Si(100)-(2×1):Cl with one Cl per dimer atom, reaction Cl* + SiH3Cl → H* + SiH2Cl2, at a gas pressure of 10 Pa, in a 1.18 nm² simulation cell by transition-state theory on r2SCAN+rVV10 (remark: this method missed its lab check on sticking probabilities) => log₁₀ of the net reaction rate per surface site (s⁻¹) at 150 °C, side reactions ignored -15.9, log₁₀ of the net reaction rate per surface site (s⁻¹) at 250 °C, side reactions ignored -12.7, log₁₀ of the net reaction rate per surface site (s⁻¹) at 350 °C, side reactions ignored -10.6, log₁₀ of the net reaction rate per surface site (s⁻¹) at 450 °C, side reactions ignored -9.0
*SiClF2 → *SiF2 + *Cl on C54-TiSi2(111) (Si-terminated) by rev-vdW-DF2 (remark: this method missed its lab check; the saddle has no imaginary mode on a rigid slab) => energy barrier for the surface reaction from the adsorbed initial state 0.29 eV
amorphous Al2O3 surface with an OH density of 7.2 nm⁻², reaction butanal → butanal* (bound by its C and its O), 1.11 nm² surface unit cell by r2SCAN+rVV10 (remark: one patch of a glass that a learned potential made; the product is barely a minimum; the slab has a lower form) => length of the new C-O bond in the product 1.58 Å, length of the new O-Al bond in the product 1.79 Å
Ru(0001) (clean surface), reaction Hf(NEtMe)4 → Hf(NEtMe)3* + NEtMe* (Hf(NEtMe)4 = tetrakis(ethylmethylamido)hafnium) at a full inhibitor layer of butanethiol (bound by BuSH → C4H9S* + ½ H2; 5.7 per nm²), 1.57 nm² surface unit cell by rev-vdW-DF2//r2SCAN+rVV10 (remark: not checked against measurements; a surface atom is drawn up, over an unknown barrier; the top may be a constrained point on the way into the layer) => TS energy relative to separated reactants 7.22 eV, ΔE‡ shift of the TS level by the inhibitor (inhibited − uninhibited, best site on each) 9.53 eV
dissociation of an isolated SbH2(SiH3) molecule into SbH(SiH3) and H⁻ upon capture of a free electron by CCSD(T)//ωB97X-D3(BJ) (remark: not checked against measurements) => thermochemical onset at 0 K 2.04 eV
Si0.5Ge0.5(100)-(2×1), with one Cl on each dimer atom, B2H6 adsorbed, 1.22 nm² cell by optB88-vdW//r2SCAN+rVV10 (remark: not checked against measurements; one random arrangement of the alloy) => non-dissociative adsorption energy (negative if bound) -0.25 eV
alpha-quartz SiO2 in P3221, interstitial Ir, charge -1 by DFT (r2SCAN) (remark: such values missed their lab check) => ΔEB(O 1s) w.r.t. perfect bulk (initial-state approx., 1 atom, 2.0 Å from defect center) -1.23 eV, ΔEB(O 1s) w.r.t. perfect bulk (initial-state approx., 1 atom, 2.1 Å from defect center) 0.75 eV, ΔEB(O 1s) w.r.t. perfect bulk (initial-state approx., 1 atom, 2.9 Å from defect center) -0.40 eV, ΔEB(O 1s) w.r.t. perfect bulk (initial-state approx., 1 atom, 3.0 Å from defect center) -1.54 eV, initial-state O 1s BE shift vs. pristine bulk (one atom at 3.1 Å from the defect center, lower-valued of 2 distinct environments there) -1.62 eV, initial-state O 1s core-level binding energy shift relative to the pristine crystal for an atom 3.1 Å from the defect center (higher value of 2 inequivalent site types at that distance) -0.57 eV
gas-phase ion-pair dissociation e⁻ + WO2H2 → WO2H⁺ + H⁻ + e⁻ by r2SCAN-D4//ωB97X-D3(BJ) (remark: not checked against measurements) => thermochemical onset at 0 K 11.74 eV